Computed values

formula & space group & theory & result \\
\hline
uranium hafnium zirconium nitride (U3Hf2ZrN6) & C2/m & DFT (r2SCAN) & PDOS(EF) of uranium 6d orbitals per eV per atom of U 0.28; PDOS(EF) of uranium 5f orbitals per eV per atom of U 0.74; PDOS(EF) of hafnium 5d orbitals per eV per atom of Hf 0.21; PDOS(EF) of zirconium 4d orbitals per eV per atom of Zr 0.33; PDOS(EF) of nitrogen 2p orbitals per eV per atom of N 0.051 \\
MgNi2RhB & P4/mmm & DFT (r2SCAN) & PDOS(EF) of nickel 3d orbitals per eV per atom of Ni 0.11; PDOS(EF) of rhodium 4d orbitals per eV per atom of Rh 0.094; PDOS(EF) of boron 2p orbitals per eV per atom of B 0.012 \\
Zr-Ti-Ni compound Zr2TiNi2 & Immm & DFT (r2SCAN) & PDOS(EF) of zirconium 4d orbitals per eV per atom of Zr 1.43; PDOS(EF) of titanium 3d orbitals per eV per atom of Ti 1.14; PDOS(EF) of nickel 3d orbitals per eV per atom of Ni 0.50 \\
Ba2Fe4CP3 & Amm2 & DFT (r2SCAN) & PDOS(EF) of barium 5d orbitals per eV per atom of Ba 0.18; PDOS(EF) of iron 3d orbitals per eV per atom of Fe 0.55; PDOS(EF) of carbon 2p orbitals per eV per atom of C 0.13; PDOS(EF) of phosphorus 3p orbitals per eV per atom of P 0.12 \\